DFT results

Task: estimate the HSE06 result for PtSbAs (P2$_{1}$3).
Answer: theoretical bandgap energy 0.35 eV

Task: estimate the r2SCAN result for CsCeCuSe$_{3}$ (Cmcm).
Answer: theoretical bandgap energy 0.75 eV

Task: estimate the r²SCANh result for Rb2BiTaO6 (Fm-3m).
Answer: theoretical bandgap energy 1.71 eV

Q: What does HSE06 give for Cs$_{2}$CdS$_{2}$ (Ibam)?
A: The theoretical bandgap energy is 3.30 eV.

Task: estimate the HSE06 result for Sr3H5 (P63/mcm).
Answer: theoretical bandgap energy 0.00 eV

Task: estimate the HSE06 result for NaLu2PS2 (R-3m).
Answer: theoretical bandgap energy 1.28 eV

Task: estimate the HSEsol result for CaIn2P2 (P63/mmc).
Answer: theoretical bandgap energy 1.13 eV

Q: What does HSE06 give for chalcostibite CuSbS$_{2}$?
A: The theoretical bandgap energy is 1.69 eV.
In experiments on CuSbS2 (Pnma), the band gap is 1.5 eV (approximate).

Q: What does HSE06+D3 give for Tl$_{5}$Se$_{2}$Br (I4/mcm)?
A: The theoretical bandgap energy is 0.34 eV.

Q: What does HSE06 give for SrB2O3F2 (Pmn21)?
A: The theoretical bandgap energy is 7.08 eV.

Q: What does r2SCAN give for SrFe$_{2}$OS$_{2}$ (Pmmn)?
A: The theoretical bandgap energy is 0.49 eV.

Task: estimate the HSE06 result for AgCdP$_{7}$ (P321).
Answer: theoretical bandgap energy 2.05 eV

Task: estimate the r²SCAN+D4 result for N$_{3}$S$_{4}$Cl (Cmcm).
Answer: theoretical bandgap energy 1.64 eV

Q: What does HSE06 give for CsNa₂AuTe₂ (I4/mmm)?
A: The theoretical bandgap energy is 2.57 eV.

Q: What does HSE06 give for orthorhombic perovskite ScCrO$_{3}$?
A: The theoretical bandgap energy is 4.34 eV.

Task: estimate the r²SCAN+U result for NiRhF$_{7}$ (P-1).
Answer: theoretical bandgap energy 0.00 eV

Q: What does r²SCAN+rVV10 give for NaCaGaN$_{2}$ (Ima2)?
A: The theoretical bandgap energy is 2.16 eV.

Q: What does HSE06 give for Ag$_{3}$TeO$_{3}$ (R-3)?
A: The theoretical bandgap energy is 3.19 eV.

Task: estimate the HSE06 result for Na$_{2}$S (P4/nmm).
Answer: theoretical bandgap energy 3.14 eV

Task: estimate the r2SCAN result for BaLaRh4P4 (P4/mmm).
Answer: theoretical bandgap energy 0.00 eV

Task: estimate the r²SCAN+rVV10 result for Sc2ICl2 (C2/m).
Answer: theoretical bandgap energy 0.46 eV

Task: estimate the HSE06 result for RbTaS₃ (Pna2₁).
Answer: theoretical bandgap energy 2.03 eV

Task: estimate the r2SCAN result for C14 Laves phase ThMn$_{2}$.
Answer: theoretical bandgap energy 0.00 eV

Q: What does HSEsol give for Cs$_{2}$GeCl$_{6}$ (Fm-3m)?
A: The theoretical bandgap energy is 3.68 eV.

Task: estimate the PBE result for GdNbN$_{2}$S (P3m1).
Answer: theoretical bandgap energy 0.85 eV

Task: estimate the HSE06 result for CaTiF6 (Imma).
Answer: theoretical bandgap energy 5.02 eV

Q: What does PBE give for BaCuBi (P6$_{3}$/mmc)?
A: The theoretical bandgap energy is 0.00 eV.

Q: What does HSE06 give for Li7Sn3Te3I7 (P4/mmm)?
A: The theoretical bandgap energy is 0.51 eV.

Q: What does r²SCANh give for Mg4ZnSe5 (I-4)?
A: The theoretical bandgap energy is 3.59 eV.

Q: What does HSE06 give for ZnAlSbTe (Pmm2)?
A: The theoretical bandgap energy is 1.96 eV.

Q: What does HSE06 give for the manganese tungsten oxide MnWO₄ (F4̄3m)?
A: The theoretical bandgap energy is 5.02 eV.

Task: estimate the PBE result for Mn$_{4}$RuPt$_{3}$ (I4/mmm).
Answer: theoretical bandgap energy 0.00 eV